Relaxed structures from a DFT study of the hcp Ru(0001) / 4 atomic planes of W2N (fcc metal with ordered N in half of its octahedral holes)(001) / hcp Ru(0001) junction

They can include metastable forms and reference structures, such as a clean host or a free molecule. Learned potentials proposed many of the starting structures, and made any amorphous part.

One of the parted halves (Ru75), relaxed in r2SCAN with the first 30 atoms held:
75
Lattice="9.6967 0 0 0.25 9.6919 0 0 0 41" pbc="T T F"
Ru 8.201 0.432 6.5
Ru 1.107 1.079 6.5
Ru 3.709 1.725 6.5
Ru 6.312 2.371 6.5
Ru 8.914 3.017 6.5
Ru 1.82 3.663 6.5
Ru 4.423 4.309 6.5
Ru 7.025 4.955 6.5
Ru 9.627 5.601 6.5
Ru 2.533 6.248 6.5
Ru 5.136 6.894 6.5
Ru 7.738 7.54 6.5
Ru 0.644 8.186 6.5
Ru 3.246 8.832 6.5
Ru 5.849 9.478 6.5
Ru 2.601 0.644 8.637
Ru 5.203 1.291 8.637
Ru 7.806 1.937 8.637
Ru 0.711 2.583 8.637
Ru 3.314 3.229 8.637
Ru 5.916 3.875 8.637
Ru 8.519 4.521 8.637
Ru 1.424 5.167 8.637
Ru 4.027 5.813 8.637
Ru 6.629 6.46 8.637
Ru 9.232 7.106 8.637
Ru 2.138 7.752 8.637
Ru 4.74 8.398 8.637
Ru 7.343 9.044 8.637
Ru 9.945 9.69 8.637
Ru 8.199 0.434 10.776
Ru 1.104 1.081 10.776
Ru 3.707 1.727 10.776
Ru 6.309 2.373 10.776
Ru 8.912 3.019 10.776
Ru 1.817 3.665 10.776
Ru 4.42 4.311 10.776
Ru 7.022 4.957 10.776
Ru 9.625 5.604 10.776
Ru 2.53 6.25 10.776
Ru 5.133 6.896 10.776
Ru 7.736 7.542 10.776
Ru 0.641 8.188 10.776
Ru 3.244 8.834 10.776
Ru 5.846 9.48 10.776
Ru 9.695 -0.001 12.929
Ru 2.601 0.646 12.93
Ru 5.203 1.292 12.93
Ru 7.806 1.938 12.93
Ru 0.712 2.584 12.93
Ru 3.314 3.23 12.93
Ru 5.916 3.876 12.93
Ru 8.519 4.522 12.929
Ru 1.425 5.168 12.931
Ru 4.027 5.815 12.929
Ru 6.63 6.461 12.93
Ru 9.232 7.107 12.929
Ru 2.138 7.753 12.93
Ru 4.74 8.399 12.93
Ru 7.343 9.045 12.93
Ru 8.201 0.438 14.99
Ru 1.107 1.083 14.99
Ru 3.71 1.73 14.99
Ru 6.312 2.374 14.99
Ru 8.915 3.022 14.99
Ru 1.82 3.666 14.99
Ru 4.423 4.315 14.99
Ru 7.026 4.959 14.99
Ru 9.628 5.606 14.99
Ru 2.533 6.252 14.99
Ru 5.136 6.898 14.99
Ru 7.738 7.544 14.99
Ru 0.644 8.19 14.99
Ru 3.246 8.837 14.99
Ru 5.849 9.482 14.99

One of the parted halves (N20Ru75W40), relaxed in r2SCAN with the first 30 atoms held:
135
Lattice="9.6967 0 0 0.25 9.6919 0 0 0 41" pbc="T T F"
Ru 1.506 0.399 32.068
Ru 4.109 1.045 32.068
Ru 6.711 1.691 32.068
Ru 9.313 2.337 32.068
Ru 2.219 2.983 32.068
Ru 4.822 3.63 32.068
Ru 7.424 4.276 32.068
Ru 0.33 4.922 32.068
Ru 2.932 5.568 32.068
Ru 5.535 6.214 32.068
Ru 8.137 6.86 32.068
Ru 1.043 7.506 32.068
Ru 3.645 8.152 32.068
Ru 6.248 8.799 32.068
Ru 8.85 9.445 32.068
Ru 5.602 0.611 34.205
Ru 8.205 1.257 34.205
Ru 1.11 1.903 34.205
Ru 3.713 2.549 34.205
Ru 6.315 3.195 34.205
Ru 8.918 3.842 34.205
Ru 1.824 4.488 34.205
Ru 4.426 5.134 34.205
Ru 7.029 5.78 34.205
Ru 9.631 6.426 34.205
Ru 2.537 7.072 34.205
Ru 5.139 7.718 34.205
Ru 7.742 8.364 34.205
Ru 0.647 9.011 34.205
Ru 3.25 9.657 34.205
N 0.692 6.137 16.571
W 5.971 3.479 17.023
N 1.715 3.413 17.169
N 6.501 7.555 17.212
W 9.613 4.275 17.31
W 2.907 1.078 17.369
W 2.593 5.266 17.38
W 8.548 6.751 17.428
W 1.625 7.78 17.364
W 0.18 0.39 17.497
N 7.853 3.256 17.548
W 4.425 8.391 17.478
N 4.534 2.3 17.626
W 5.429 5.772 17.611
W 7.409 9.309 17.837
W 5.175 0.887 19.025
W 1.35 2.621 19.07
W 7.434 4.636 19.111
W 8.192 1.927 19.167
W 3.496 6.721 19.291
W 9.475 8.4 19.297
W 4.431 3.649 19.356
N 2.513 4.582 19.366
N 0.316 0.784 19.494
W 0.586 5.489 19.489
N 8.323 6.539 19.458
N 4.537 8.653 19.513
W 2.595 9.571 19.486
N 6.313 2.653 19.625
W 6.437 7.577 19.551
W 5.417 5.567 21.002
N 5.227 0.775 21.133
W 9.283 3.652 21.122
W 1.598 7.52 21.14
W 3.336 1.801 21.229
N 1.465 2.72 21.229
N 7.333 4.61 21.271
N 3.544 6.601 21.397
N 9.353 8.549 21.378
W 7.453 9.45 21.431
W 2.586 4.705 21.523
W 0.431 0.778 21.634
W 6.354 2.625 21.644
W 8.403 6.545 21.579
W 4.539 8.564 21.645
N 6.886 1.112 22.909
N 5.479 5.607 23.038
N 1.622 7.528 23.16
W 4.504 3.831 23.308
N 9.319 3.794 23.263
W 0.63 5.65 23.252
W 6.456 7.392 23.306
W 2.414 9.403 23.328
N 3.312 1.794 23.377
W 1.639 2.887 23.401
W 5 0.749 23.452
W 8.563 1.913 23.455
W 7.358 4.626 23.488
W 3.596 6.56 23.521
W 9.317 8.391 23.488
Ru 3.677 2.525 25.476
Ru 8.923 3.862 25.53
Ru 7.737 8.33 25.543
Ru 6.284 3.206 25.56
Ru 1.822 4.537 25.552
Ru 5.144 7.679 25.598
Ru 1.074 1.848 25.664
Ru 4.406 5.163 25.694
Ru 7.006 5.864 25.677
Ru 9.645 6.502 25.667
Ru 2.547 7.101 25.739
Ru 3.273 9.645 25.741
Ru 5.651 0.589 25.775
Ru 8.185 1.192 25.758
Ru 0.685 9.016 25.751
Ru 2.217 2.994 27.73
Ru 4.821 3.607 27.741
Ru 7.42 4.265 27.727
Ru 0.333 4.913 27.724
Ru 4.128 1.056 27.827
Ru 6.72 1.719 27.827
Ru 9.317 2.348 27.769
Ru 2.921 5.555 27.787
Ru 5.527 6.224 27.792
Ru 8.135 6.865 27.805
Ru 1.018 7.5 27.842
Ru 3.646 8.158 27.835
Ru 1.535 0.415 27.854
Ru 6.256 8.782 27.855
Ru 8.854 9.43 27.855
Ru 5.611 0.612 29.939
Ru 8.211 1.263 29.941
Ru 1.114 1.917 29.931
Ru 3.709 2.561 29.919
Ru 6.312 3.207 29.934
Ru 8.913 3.848 29.916
Ru 1.818 4.481 29.924
Ru 4.428 5.124 29.931
Ru 7.029 5.765 29.926
Ru 9.628 6.41 29.94
Ru 2.535 7.064 29.933
Ru 5.138 7.708 29.936
Ru 7.745 8.358 29.932
Ru 0.655 9.014 29.942
Ru 3.26 9.658 29.948
